We ran HSE06-D3(BJ)//r²SCAN+rVV10 with a ωB97M-V cluster correction on the etch step (*Si)(*SiH)2SiH + F2(g) → (*Si)(*SiH)2SiF + HF(g) (F2 replacing H) on (110) surface of silicon with every outermost atom terminated by a single hydrogen atom (in-plane cell area of 1.25 nm²) (remark: r2SCAN+rVV10 missed its lab check on barriers; a lower path may exist; for an etchant aimed at that atom, though a free one may go elsewhere; no saddle was found; the molecule's second half may instead land elsewhere or escape) and found that its overall energy barrier (largest increase from any state to a subsequent one, including desorption) is 0.10 eV.
We ran r²SCAN on the tetragonal (P42/nmc) phase of HfO2 doped with Ag on 6.25% of cation sites, with 4.69% of the O sites vacant for charge compensation (zero stress, one Hf30Ag2O61 special quasirandom structure (SQS)) (remark: not checked against measurements; the tetragonal cell is distorted, and is tetragonal only on average) and found that its direction-averaged optical permittivity is 4.67.
We ran PBEsol ΔSCF on r²SCAN+rVV10 geometries on a Co atom (in C11H10Co2O5; bonded to 5 C and Co, and to Al of the surface) of the adsorbed product of the step CCTBA → CO* + C11H10Co2O5* (CCTBA dissociates at its Co-C bond) on bare (0001) surface of α-Al2O3 (adsorbate coverage of 0.73 per nm²) (remark: not checked against measurements; the product may have lower forms; less sure for a transition metal in a compound) and found that its core-level Co 2p3/2 binding-energy shift (relative to Co bonded to 5 C and Co in gaseous CCTBA) is -1.00 eV.
We ran PBEsol ΔSCF on HSE06 geometries on a Si atom (bonded to 1 H at 1.48 Å, 2 O at 1.62 to 1.63 Å and 1 Si at 2.38 Å; bonded to the added H; 0.2 Å into the amorphous SiO2 from the Si/SiO2 interface at the channel's upper face) at interstitial H (charge 0; spin moment 1 μB; 1.3 Å into the amorphous SiO2 from the Si/SiO2 interface at the channel's upper face) in a stack of ZrO2/SiO2 (IL)/Si(001) (remark: atoms' shifts narrowly missed their lab check; one small model of the interface; the mean of any spin-split line; the frozen core made Si's shifts 12% too large in test molecules; includes this model's interface dipole) and found that its silicon 2p core-electron binding energy relative to its average inside the Si with the defect absent is 1.72 eV.
We ran rev-vdW-DF2 on solid Sn(C12H20P)2 (C12H20P has SMILES CC(C)(C)c1ccc(C(C)(C)C)[p-]1) (crystalline molecular solid, P21/c, 8 formula units per primitive unit cell, crystallographic disorder removed in the model) (remark: this method missed its lab check on differences between like compounds; this functional's sublimation energies depend on the pseudopotentials) and found that its electronic energy change on sublimation (no vibrational terms) is 142.2 kJ/mol, its estimated sublimation enthalpy ΔH_sub at 298 K (static ΔE_sub − 2RT) is 137.2 kJ/mol, its intermolecular cohesive energy (molecules fixed in their crystal conformation) is 150.1 kJ/mol and its conformational energy change from the in-crystal to the relaxed gas-phase geometry is -7.9 kJ/mol.
We ran r²SCAN on an In atom (bonded to 6 O; to 5 O without the defect; 3.96 Å from the defect) at an O vacancy holding one H (charge +1; as H on metal; the missing O was bonded to 2 In and 2 Zn; nearest metals Zn at 2.2 Å, Zn at 2.3 Å, In at 2.3 Å, In at 2.6 Å and In at 3.0 Å) in amorphous oxide of In and Zn in the atomic ratio 2:1 (remark: such values missed their lab check, which had only other elements; a learned potential made the glass) and found that its ¹¹⁵In NMR quadrupolar coupling parameter C_Q is 208 MHz and its EFG asymmetry parameter η is 0.72.
When an O atom (bonded to 4 In; 3.01 Å from the defect) at an O vacancy (charge +2; the missing O was bonded to 4 In; nearest metals In at 2.4 Å, In at 2.4 Å, In at 2.4 Å, In at 2.5 Å and In at 3.1 Å) in amorphous In2O3 is calculated with HSE06 on r²SCAN geometries (remark: such values missed their lab check; a learned potential made the glass), the electric quadrupole coupling constant C_Q of the O-17 nucleus is 0.62 MHz.
We ran HSE06 on r²SCAN geometries on an O atom (bonded to 2 Ga and 1 Zn at 1.82 to 1.94 Å) (the lower in coupling of 2 such) in amorphous Ga-Zn oxide (Ga:Zn = 1:1) (defect-free, quenched sample 7) (remark: such values missed their lab check; a learned potential made the glass) and found that its electric quadrupole coupling constant C_Q of the O-17 nucleus is 4.24 MHz.